low-density a-InGaZnO₄ (ρ = 4.75 g/cm³), O atom (bonded to 1 In, 1 Ga and 2 Zn at 1.90 to 2.17 Å), non-defective cell, melt-quench realization 1 / HSE06 on r²SCAN geometries (remark: such values missed their lab check; a learned potential made the glass) / ¹⁷O QCC (C_Q) 2.32 MHz
a-InZnO (In:Zn = 1:2), O atom (bonded to 1 In and 2 Zn at 1.90 to 2.10 Å), non-defective cell, melt-quench realization 1 / LAK on r²SCAN geometries (remark: such values missed their lab check; a learned potential made the glass) / ¹⁷O QCC (C_Q) 3.34 MHz
amorphous phase of In-Ga-Zn-O with 1:2:1 cation stoichiometry, O atom (bonded to 2 Ga and 1 Zn; 3.11 Å from the defect) at an O vacancy (charge 0; the missing O was bonded to 3 Ga; nearest metals Ga at 1.6 Å, Ga at 1.6 Å, Ga at 2.4 Å, Ga at 3.2 Å and Zn at 3.4 Å) / r2SCAN (remark: such values missed their lab check; a learned potential made the glass) / ¹⁷O QCC (C_Q) 5.46 MHz / EFG tensor asymmetry 0.52
amorphous phase of In-Ga-Zn-O with 3:1:2 cation stoichiometry, O atom (bonded to 2 In and 1 Ga; 2.72 Å from the defect) at an O vacancy holding one H (charge -1; as H on metal; the missing O was bonded to 2 In and 1 Ga; nearest metals Ga at 1.8 Å, In at 2.2 Å, In at 2.4 Å, Ga at 3.4 Å and Zn at 3.5 Å) / HSE06 on r²SCAN geometries (remark: such values missed their lab check; a learned potential made the glass; it may ionize in a larger cell; metals trap two of the electrons, and in HSE06 such forms are almost never as stable as charge +1) / ¹⁷O QCC (C_Q) 5.32 MHz
amorphous phase of In-Ga-Zn-O with 10:1:1 cation stoichiometry, O atom (bonded to 2 In, 1 Ga and 1 Zn; 3.96 Å from the defect) at interstitial H (charge -1; as H on metal; nearest metals In at 1.8 Å, In at 2.1 Å, Ga at 2.9 Å, In at 3.6 Å and In at 3.7 Å) / HSE06 on r²SCAN geometries (remark: such values missed their lab check; a learned potential made the glass; usually not the lowest form at this charge) / ¹⁷O QCC (C_Q) 2.06 MHz
amorphous phase of In-Ga-Zn-O with 1:4:1 cation stoichiometry, O atom (bonded to 1 In, 1 Ga and 2 Zn at 1.86 to 2.20 Å), non-defective cell, melt-quench realization 2 / r²SCAN with semicore states (remark: such values missed their lab check; a learned potential made the glass) / ¹⁷O QCC (C_Q) -3.06 MHz
amorphous Ga-Zn oxide (Ga:Zn = 1:5), O atom (bonded to 3 Zn at 1.90 to 1.94 Å) (the higher in coupling of 2 such), defect-free, quenched sample 1 / r²SCAN with semicore states (remark: such values missed their lab check; a learned potential made the glass) / ¹⁷O QCC (C_Q) 4.51 MHz
amorphous phase of In-Ga-Zn-O with 1:1:4 cation stoichiometry, O atom (bonded to 4 Zn; 2.83 Å from the defect) at an O vacancy holding two H (charge 0; as two H on metals; the missing O was bonded to 2 Ga and 1 Zn; nearest metals Zn at 1.9 Å, Ga at 1.9 Å, Ga at 2.1 Å, Ga at 3.0 Å and Ga at 3.1 Å) / HSE06 on r²SCAN geometries (remark: such values missed their lab check; a learned potential made the glass; includes a lasting rearrangement of the glass; the sign means little, as η is near 1) / ¹⁷O QCC (C_Q) -1.19 MHz
amorphous phase of In-Ga-Zn-O with 5:1:6 cation stoichiometry, O atom (bonded to 1 Ga and 3 Zn; 3.54 Å from the defect) at an O vacancy (charge +2; the missing O was bonded to 2 In and 2 Zn; nearest metals In at 2.2 Å, Zn at 2.2 Å, Zn at 2.2 Å, In at 2.3 Å and Zn at 3.6 Å) / HSE06 on r²SCAN geometries (remark: such values missed their lab check; a learned potential made the glass; includes a lasting rearrangement of the glass) / ¹⁷O QCC (C_Q) -2.97 MHz
amorphous phase of In-Ga-Zn-O with 2:1:1 cation stoichiometry, O atom (bonded to 3 In at 2.04 to 2.09 Å), non-defective cell, melt-quench realization 3 / r2SCAN (remark: such values missed their lab check; a learned potential made the glass) / ¹⁷O QCC (C_Q) 6.00 MHz / EFG tensor asymmetry 0.36
amorphous phase of In-Ga-Zn-O with 2:2:1 cation stoichiometry, O atom (neighbours Ga at 1.80 Å (which has 4 O), Zn at 1.96 Å (4 O), In at 2.16 Å (6 O); H at 2.27 Å; 2.28 Å from the defect) at interstitial H (charge -1; as H on metal; nearest metals In at 1.8 Å, In at 2.0 Å, Ga at 2.8 Å, In at 3.1 Å and Zn at 3.2 Å) / LAK on r²SCAN geometries (remark: such values missed their lab check; a learned potential made the glass; usually not the lowest form at this charge) / ¹⁷O QCC (C_Q) 5.51 MHz / EFG tensor asymmetry 0.44
a-GaZnO (Ga:Zn = 1:1), O atom (neighbours Ga at 1.88 Å (which has 4 O), Ga at 1.92 Å (4 O), Ga at 1.98 Å (4 O); 1.92 Å from the defect) at an O vacancy (charge +2; the missing O was bonded to 2 Ga and 2 Zn; nearest metals Ga at 1.8 Å, Ga at 2.4 Å, Zn at 2.5 Å, Zn at 2.8 Å and Zn at 2.8 Å) / r2SCAN (remark: such values missed their lab check; a learned potential made the glass; includes a lasting rearrangement of the glass) / ¹⁷O QCC (C_Q) 6.20 MHz / EFG tensor asymmetry 0.28
In₂O₃ in the amorphous phase, O atom (bonded to 4 In; 3.20 Å from the defect) at an O vacancy holding two H (charge +2; as one H on metal and a hydroxyl; the missing O was bonded to 4 In; nearest metals In at 2.0 Å, In at 2.1 Å, In at 2.7 Å, In at 2.8 Å and In at 3.8 Å) / HSE06 on r²SCAN geometries (remark: such values missed their lab check; a learned potential made the glass) / ¹⁷O QCC (C_Q) 3.02 MHz
a-InZnO (In:Zn = 1:1), O atom (bonded to 1 In and 2 Zn; 2.82 Å from the defect) at an O vacancy holding two H (charge 0; as two H on metals; the missing O was bonded to 2 In and 1 Zn; nearest metals Zn at 1.9 Å, In at 2.0 Å, In at 2.1 Å, In at 3.1 Å and In at 3.4 Å) / HSE06 on r²SCAN geometries (remark: such values missed their lab check; a learned potential made the glass; includes a lasting rearrangement of the glass) / ¹⁷O QCC (C_Q) 4.17 MHz
amorphous phase of In-Ga-Zn-O with 4:2:3 cation stoichiometry, O atom (bonded to 2 In and 1 Zn; 3.08 Å from the defect) at an O vacancy (charge +2; the missing O was bonded to 1 In, 1 Ga and 1 Zn; nearest metals Zn at 2.1 Å, Ga at 2.4 Å, In at 2.5 Å, In at 3.0 Å and Zn at 3.0 Å) / r2SCAN (remark: such values missed their lab check; a learned potential made the glass) / ¹⁷O QCC (C_Q) 5.39 MHz / EFG tensor asymmetry 0.21
amorphous phase of In-Ga-Zn-O with 3:2:1 cation stoichiometry, O atom (bonded to 3 In at 2.10 to 2.15 Å), non-defective cell, melt-quench realization 2 / r²SCAN with semicore states (remark: such values missed their lab check; a learned potential made the glass) / ¹⁷O QCC (C_Q) 4.60 MHz
a-InGaO (In:Ga = 1:5), O atom (neighbours Ga at 1.93 Å (which has 6 O), Ga at 1.99 Å (5 O), Ga at 2.16 Å (5 O), Ga at 2.20 Å (3 O); 2.96 Å from the defect) at an O vacancy holding one H (charge -1; as H on metal; the missing O was bonded to 1 In and 3 Ga; nearest metals Ga at 1.5 Å, Ga at 2.1 Å, Ga at 2.1 Å, In at 2.3 Å and In at 3.5 Å) / LAK on r²SCAN geometries (remark: such values missed their lab check; a learned potential made the glass; metals trap two of the electrons, and in HSE06 such forms are almost never as stable as charge +1) / ¹⁷O QCC (C_Q) -3.17 MHz / EFG tensor asymmetry 0.23
amorphous phase of In-Ga-Zn-O with 1:3:2 cation stoichiometry, O atom (bonded to 1 In and 2 Ga; to 3 Ga without the defect; 2.89 Å from the defect) at an O vacancy holding one H (charge -1; as H on metal; the missing O was bonded to 1 In and 2 Ga; nearest metals Ga at 1.8 Å, Ga at 2.0 Å, Ga at 2.8 Å, In at 3.0 Å and Zn at 3.3 Å) / r2SCAN (remark: such values missed their lab check; a learned potential made the glass; metals trap two of the electrons, and in HSE06 such forms are almost never as stable as charge +1; includes a lasting rearrangement of the glass) / ¹⁷O QCC (C_Q) 4.43 MHz / EFG tensor asymmetry 0.63
amorphous phase of In-Ga-Zn-O with 1:3:6 cation stoichiometry, O atom (neighbours Zn at 1.90 Å (which has 3 O), Ga at 1.93 Å (4 O), Zn at 1.95 Å (4 O), Zn at 2.21 Å (4 O); 2.63 Å from the defect) at an O vacancy holding one H (charge +1; as H on metal; the missing O was bonded to 1 Ga and 3 Zn; nearest metals Ga at 1.7 Å, Zn at 2.1 Å, Zn at 2.4 Å, Zn at 2.8 Å and Zn at 3.3 Å) / r2SCAN (remark: such values missed their lab check; a learned potential made the glass) / ¹⁷O QCC (C_Q) 3.83 MHz / EFG tensor asymmetry 0.39
amorphous phase of In-Ga-Zn-O with 2:1:2 cation stoichiometry, O atom (neighbours Ga at 1.86 Å (which has 4 O), Zn at 1.95 Å (4 O), Zn at 2.07 Å (2 O), In at 2.43 Å (6 O); 3.3 Å from the defect) at an O vacancy holding one H (charge -1; as H on metal; the missing O was bonded to 2 In and 2 Zn; nearest metals In at 2.2 Å, In at 2.2 Å, Zn at 2.5 Å, Zn at 2.9 Å and Zn at 3.0 Å) / HSE06 on r²SCAN geometries (remark: such values missed their lab check; a learned potential made the glass; it may ionize in a larger cell; metals trap two of the electrons, and in HSE06 such forms are almost never as stable as charge +1; includes a lasting rearrangement of the glass; the sign means little, as η is near 1) / ¹⁷O QCC (C_Q) -1.92 MHz / EFG tensor asymmetry 0.87
amorphous phase of In-Ga-Zn-O with 1:1:2 cation stoichiometry, O atom (bonded to 2 In and 1 Zn; 3.09 Å from the defect) at an O vacancy holding one H (charge +1; as H on metal; the missing O was bonded to 2 In and 2 Zn; nearest metals Zn at 1.9 Å, In at 2.1 Å, In at 2.5 Å, Zn at 3.0 Å and Ga at 3.4 Å) / HSE06 on r²SCAN geometries (remark: such values missed their lab check; a learned potential made the glass) / ¹⁷O QCC (C_Q) 5.73 MHz
amorphous phase of In-Ga-Zn-O with 2:3:1 cation stoichiometry, O atom (bonded to 1 In and 3 Ga; 2.46 Å from the defect) at interstitial H (charge +1; as a hydroxyl; nearest metals Ga at 2.4 Å, Ga at 2.5 Å, Ga at 2.8 Å, Ga at 2.8 Å and In at 3.2 Å) / LAK on r²SCAN geometries (remark: such values missed their lab check; a learned potential made the glass) / ¹⁷O QCC (C_Q) 2.33 MHz
amorphous Ga2O3, O atom (bonded to 3 Ga at 1.87 to 2.15 Å), defect-free, quenched sample 2 / HSE06 on r²SCAN geometries (remark: such values missed their lab check; a learned potential made the glass) / ¹⁷O QCC (C_Q) 5.16 MHz
a-InGaO (In:Ga = 1:1), O atom (bonded to 4 In; 2.99 Å from the defect) at an O vacancy holding one H (charge +1; as H on metal; the missing O was bonded to 3 In and 1 Ga; nearest metals Ga at 1.8 Å, In at 2.3 Å, In at 2.4 Å, Ga at 3.2 Å and In at 3.3 Å) / HSE06 on r²SCAN geometries (remark: such values missed their lab check; a learned potential made the glass) / ¹⁷O QCC (C_Q) 4.58 MHz